{"formula": "transfer of a N(CH3)2 ligand from adsorbed Mo((CH3)3CN)2(N(CH3)2)2 to the Mo(321) surface, giving Mo((CH3)3CN)2(N(CH3)2)* + N(CH3)2*, with 7.8 H atoms per nm² already adsorbed", "case": "1.67 nm² of surface per periodic cell", "xc": "RPBE//rev-vdW-DF2", "remark": "the barrier may be far too high, as the path may not begin at the reactant's lowest pose; the saddle has no imaginary mode on a rigid slab; the reactant is unbound in this method, so this means little", "activation barrier from the adsorbed reactant [eV]": 0.75}